Calculated properties

When an F atom (in C5HF6O2; bonded to C; F-C 1.35 Å; one of 3 alike) of reacted hexafluoroacetylacetone (enol) (split into C5HF6O2 (on Ga and O) and H (on O)) on bare β-Ga2O3(010) (coverage 0.73 per nm²) is calculated with r2SCAN+rVV10 (remark: the surface is metastable, as it has a lower form; other products may be lower), the height above the topmost non-hydrogen atom of the adsorbate-free surface is 2.4 angstrom.
When a Cl atom (bonded to Ge; Cl-Ge 2.19 Å; one of 2 alike) of intact adsorbed GeCl4 on NH2/NH-terminated β-Si3N4(0001) with 6.0 NH2 nm⁻² and 6.0 NH nm⁻² (0.67 nm⁻² coverage) is calculated with r2SCAN+rVV10 (remark: a bond of the surface opens), the height above the topmost non-hydrogen atom of the adsorbate-free surface is 2.8 angstrom.
When an N atom (in C8H22MoN4; bonded to 2 C and Mo, and to W of the surface; N-C 1.44 to 1.46 Å, N-Mo 2.29 Å, N-surface W 2.14 Å; one of 2 alike) of reacted Mo(NMe2)4 (split into C8H22MoN4 (on W) and 2 × H (on W)) on bare (110)-oriented tungsten surface (0.88 nm⁻² coverage) is calculated with r2SCAN+rVV10 (remark: other products may be lower), the height above the topmost non-hydrogen atom of the adsorbate-free surface is 2.1 angstrom.
We ran r2SCAN+rVV10 on a C atom (bonded to 3 F and C; C-F 1.33 to 1.39 Å, C-C 1.51 Å) of intact adsorbed hexafluoroacetylacetone (enol) on clean amorphous InGaZnO4 (0.86 nm⁻² coverage) (remark: one small patch, and a learned potential made the glass; at best metastable, as a reacted form is lower; a bond of the surface opens) and found that its height above the topmost non-hydrogen atom of the adsorbate-free surface is 1.5 angstrom.
We ran r2SCAN+rVV10 on a C atom (bonded to 3 F and C; C-F 1.35 Å, C-C 1.52 Å) of intact adsorbed hexafluoroacetylacetone (enol) on bare Ru(0001) (coverage 0.99 per nm²) and found that its height above the topmost non-hydrogen atom of the adsorbate-free surface is 3.1 angstrom.
When an O atom (bonded to C and Si, and to Al of the surface; O-C 1.45 Å, O-Si 1.74 Å, O-surface Al 2.07 Å) of intact adsorbed Si(OEt)4 on clean NiAl(110) surface (1.08 nm⁻² coverage) is calculated with r2SCAN+rVV10 (remark: partly dissociated, with a bond stretched by over 18%), the height above the topmost non-hydrogen atom of the adsorbate-free surface is 2.2 angstrom.
When a Xe atom (no bond to the surface) of reacted XeF2 (split into Xe (with no bond to the surface) and 2 × F (on Cu)) on bare (111)-oriented copper surface (1.14 nm⁻² coverage) is calculated with r2SCAN+rVV10 (remark: other products may be lower), the height above the topmost non-hydrogen atom of the adsorbate-free surface is 3.1 angstrom.
When a C atom (bonded to O and 2 C; C-O 1.25 Å, C-C 1.39 to 1.54 Å) of intact adsorbed hexafluoroacetylacetone (enol) on amorphous Al2O3 with 7.2 OH per nm² (coverage 0.90 per nm²) is calculated with r2SCAN+rVV10 (remark: one small patch, and a learned potential made the glass; the surface is metastable, as it has a lower form), the height above the topmost non-hydrogen atom of the adsorbate-free surface is 0.8 angstrom.
When a C atom (bonded to O and 2 C, and to Ir of the surface; C-O 1.41 Å, C-C 1.44 to 1.50 Å, C-surface Ir 2.17 Å) of intact adsorbed acetylacetone (enol) on bare (111)-oriented iridium surface (0.98 nm⁻² coverage) is calculated with r2SCAN+rVV10, the height above the topmost non-hydrogen atom of the adsorbate-free surface is 2.2 angstrom.
When an N atom (bonded to 2 C and Hf, and to Mg of the surface; N-C 1.46 Å, N-Hf 2.15 Å, N-surface Mg 2.29 Å; one of 2 alike) of intact adsorbed Hf(NMe2)4 on clean MgO(100) surface (0.71 nm⁻² coverage) is calculated with r2SCAN+rVV10, the height above the topmost non-hydrogen atom of the adsorbate-free surface is 2.4 angstrom.
When an F atom (in F4S, which has no bond to the surface; bonded to S; F-S 1.56 Å; one of 2 alike) of reacted SF6 (split into F4S (with no bond to the surface) and 2 × F (on Si)) on Si(100)-(2×1):H with H–Si–Si–H dimers (0.85 nm⁻² coverage) is calculated with r2SCAN+rVV10 (remark: other products may be lower), the height above the topmost non-hydrogen atom of the adsorbate-free surface is 3.9 angstrom.
When a W atom (in Cl3OW; bonded to O and 3 Cl, and to 2 Ru and Al of the surface) of reacted WOCl4 (split into Cl3OW (on Al and Ru) and Cl (on Al and Ru)) on clean RuAl(110) surface (1.00 nm⁻² coverage) is calculated with r2SCAN+rVV10 (remark: other products may be lower), the height above the topmost non-hydrogen atom of the adsorbate-free surface is 2.1 angstrom.
We ran r2SCAN+rVV10 on an F atom (in C5HF6O2; bonded to C; F-C 1.33 Å; one of 2 alike) of reacted hexafluoroacetylacetone (enol) (split into C5HF6O2 (on Hf) and H (on O)) on bare monoclinic HfO2(-111) (coverage 0.76 per nm²) (remark: other products may be lower) and found that its height above the topmost non-hydrogen atom of the adsorbate-free surface is 2.2 angstrom.
We ran r2SCAN+rVV10 on a Cl atom (bonded to Mo; Cl-Mo 2.30 Å; one of 2 alike) of intact adsorbed MoOCl4 on dehydrated amorphous SiO2 with strained, exposed Si sites and 1.4 free OH/nm² (0.69 nm⁻² coverage) (remark: one small patch, and a learned potential made the glass; the surface is metastable, as it has a lower form; at best metastable, as a reacted form is lower) and found that its height above the topmost non-hydrogen atom of the adsorbate-free surface is 1.5 angstrom.
We ran r2SCAN+rVV10 on an F atom (bonded to 2 Mo of the surface; F-surface Mo 2.09 to 2.12 Å; one of 2 alike) of reacted NF3 (split into N (on Mo) and 3 × F (on Mo)) on O(2×1)/Mo(110) with threefold-hollow adsorption at θ_O = 0.5 (0.89 nm⁻² coverage) (remark: other products may be lower) and found that its height above the topmost non-hydrogen atom of the adsorbate-free surface is 0.5 angstrom.
When an F atom (bonded to W; F-W 1.87 Å) of intact adsorbed WF6 on clean AlN(10-10) surface (1.08 nm⁻² coverage) is calculated with r2SCAN+rVV10 (remark: partly dissociated, with a bond stretched by over 18%; at best metastable, as a reacted form is lower), the height above the topmost non-hydrogen atom of the adsorbate-free surface is 3.6 angstrom.